Computed values

When N₂O* → N₂* + O* on Ru(0001) with 1.3 hfac ligands per nm² preadsorbed (1.59 nm² cell, hfac: hexafluoroacetylacetonate) is calculated with rev-vdW-DF2 (remark: this method missed its lab check on clean surfaces' barriers; the clean surface's cell may differ in width), the change in apparent activation energy relative to the clean surface, both measured from the gas phase is 0.12 eV.